Computed values

Task: estimate the PBEsol+DMFT result for Ca3RuO6 (space group C2/m) (on the lattice of Ba3RuO6).
Answer: largest lasting moment of a d shell in the paramagnet 1.558 μB and largest instantaneous moment of a d shell 2.160 μB